Calculated properties

[r²SCAN+D3(BJ)] AuO2F6 (P-1), at 4.5 GPa (remark: doubtful: the average over energy may be far from the value at the Fermi level itself, and can even change the other way): density of states N(E) averaged over approximately E_F ± 0.2 eV = 0.688 states/eV per atom
[RPBE] Ag3Cu2NiSn2 (Amm2), -2.25% biaxial strain in the (010) plane: density of states N(E) averaged over approximately E_F ± 0.2 eV = 0.400 states/eV per atom